DFT results

Ba3FeTiN4 [Pnna] | r2SCAN (remark: the magnetic order is undecided) | site magnetic moment (max.): 3.12 μ_B | magnetization: 0.28 T | min(E_non-FM) − EFM: 0.0 meV per magnetic atom
Ta2VO7 [C2/c] | r2SCAN+U+rVV10 | formation energy from the elements: -2.93 eV per atom